Simulation summary

- ScAlN2 in P3m1, (11-20) surface, 8.3 Å film: DFT (PBEsol) mean nearest-neighbor separation 1.902 Å, film thickness t from the outermost nuclear positions 6.895 Å, minimum atomic pair distance r_min 1.811 Å
- Sn4Ge8SeS3Te8 in P3m1: DFT (PBE) atomic volume 27.8 Å^3/atom
- ordered Ga0.8Al0.2As(11-20) in Cm, 4.0-Å-thick slab: MS2 conduction band minimum below the vacuum level 3.65 eV
- L11 PtCo(11-20), 5.4-Å-thick slab: DFT (PBE) mean density of states in a window of roughly ±0.2 eV centred on E_F 1.309 states/eV per atom, spin polarization near the Fermi level -70.84 %, highest spin magnetic moment among all atomic sites 2.049 μB
- PbSn2SeTe2 in P3m1, neutral Pb antisite on the Sn site (next to 6 Te), 24-atom simulation cell, with respect to the elemental phases: DFT (PBE) (remark: doubtful: it includes the strain energy of another functional's geometry) formation energy E_f -0.13 eV
- fcc palladium(110), 8.2-Å-thick slab: DFT (PBEsol) (remark: doubtful: the average over energy may be far from the value at the Fermi level itself, and can even change the other way) mean density of states in a window of roughly ±0.2 eV centred on E_F 2.328 states/eV per atom
- CdHgTe2, (11-20) film, about 9 Å thick ({110} on the underlying cubic axes), with S for the outermost Te: LAK E_vac − E_VBM 5.62 eV
- SnZrS4 in P2/m, 2D slab, 3 monolayers: PBE+D3(BJ) E_vac − E_VBM 6.55 eV
- AlCu3 in P4/mmm, Sn on the Al site, 1-in-8 replacement: revPBE (remark: doubtful: it includes the strain energy of another functional's geometry) energy of substitution 1.31 eV
- AuCa3(100) in Pnma, 7.8-Å-thick slab: DFT (r2SCAN) (remark: doubtful: it includes the strain energy of another functional's geometry) surface energy γ 0.58 J/m2
- ilmenite-type ZnSnO3 in R-3, (0001) surface, 9.5 Å film: DFT (PBE) E_vac − E_VBM 6.86 eV
- PtSnS4 in P-3m1, Bi on the Sn site, (0001)-oriented, in-plane biaxial strain of +2%, 1 of 4 sites doped: rev-vdW-DF2 calculated maximum bandgap in the neighbourhood of the Fermi energy 0.429 eV, calculated E_LUMO − E_HOMO 0.000 eV
- Al2BN3, 2D slab: DFT (PBEsol) conduction band minimum below the vacuum level 2.10 eV
- FeNi in R-3m: DFT (PBE) mean density of states in a window of roughly ±0.4 eV centred on E_F 0.983 states/eV per atom, spin polarization near the Fermi level -50.22 %, highest spin magnetic moment among all atomic sites 2.540 μB [experimental value: Fe0.5Ni0.5 (alloy, Fm-3m): ordered moment 2.6 μB (for Fe, neutron diffraction and magnetometry)]
- Ga2AlAs3(11-20) in P3m1, 10.0-Å-thick slab: rev-vdW-DF2 conduction band minimum below the vacuum level 4.42 eV
- ZnCuSe2(11-20) in R3m, 5.9-Å-thick slab: DFT (PBE) mean nearest-neighbor separation 2.371 Å, film thickness t from the outermost nuclear positions 4.434 Å, minimum atomic pair distance r_min 2.333 Å